CaLaCoNi (Amm2); LDA; ΔH_f: -0.09 eV/atom
Li2BaCaSb2 (P-3m1); MACE-MPA-0 (machine-learned potential); Hill shear modulus: 26.09 GPa; E_VRH: 63.00 GPa; second-order elastic constant C11: 76.54 GPa; second-order elastic constant C12: 15.20 GPa; second-order elastic constant C13: 20.95 GPa; second-order elastic constant C33: 57.10 GPa
MgZnO2 (Pmmn), biaxially strained by +1.5% in the (100) plane, cell otherwise fixed; PBEsol; strain energy: 4.457 meV per atom; ⟨σ_∥⟩ (tension positive): 5.789 GPa
Ta3W2Mo (Cmmm); HSE06; electronic DOS in a window of about ±0.4 eV centered on the Fermi energy: 0.553 states/eV per atom; Hill shear modulus: 73.53 GPa; E_VRH: 201.3 GPa; max. Γ phonon freq. (computed cell): 237.9 cm⁻¹; E_mix (ref. W5Mo and Ta5Mo, both Cmmm): -123.9 meV per atom; ν_VRH: 0.369
AlNbO4 (I41md); PBEsol; directionally averaged hole effective mass (harmonic mean): 1.779 mₑ; Hill shear modulus: 109.2 GPa; E_VRH: 281.1 GPa; second-order elastic constant C11: 422.6 GPa; second-order elastic constant C12: 47.82 GPa
SrMn2As2 (P-3m1), keeping the SrMn2P2 lattice; PBEsol; average nearest-neighbor distance: 2.436 Å; ⟨d_NN⟩ (As site, 4-fold coordination): 2.321 Å
Ti8PbGe3 (Imm2), under 7.5 GPa pressure; r2SCAN; electronic DOS in a window of about ±0.4 eV centered on the Fermi energy: 0.676 states/eV per atom
Mg2CdZnSe4 (I-42m); r2SCAN; directionally averaged hole effective mass (harmonic mean): 0.408 mₑ
SrCaPbSnO6 (Pc); GAM; ΔH_f: -1.74 eV/atom
GaSb-I; PBEsol; max. Γ phonon freq. (computed cell): 215.2 cm⁻¹
W3V (P4/mmm); LDA; second-order elastic constant C33: 529.4 GPa; second-order elastic constant C44: 128.2 GPa; ν_VRH: 0.305; speed of sound (longitudinal, polycrystalline): 5.402 km/s; polycrystalline shear wave velocity: 2.863 km/s; Debye temperature Θ_D from the average sound velocity: 388.8 K
BeCdSeTe (Pmm2), +0.5% uniaxial strain along [001]; HSE06; theoretical energy gap: 1.82 eV
LiAg2Sc3O6 (C2/m); DSH; theoretical minimum direct band gap: 4.908 eV
CaHfCu4Al2 (P-6m2); rVV10; ΔH_f: -0.27 eV/atom
MnSi2 (P6422); PBEsol; second-order elastic constant C13: 140.0 GPa; second-order elastic constant C33: 349.6 GPa; second-order elastic constant C44: 78.28 GPa; maximum site-projected spin moment: 1.063 μB; ν_VRH: 0.279; speed of sound (longitudinal, polycrystalline): 8.072 km/s
Sc2Ti4O11 (C2/m); HSE06; wavenumber of the lowest-lying optical phonon at the Brillouin zone centre (negative if imaginary): 113.8 cm⁻¹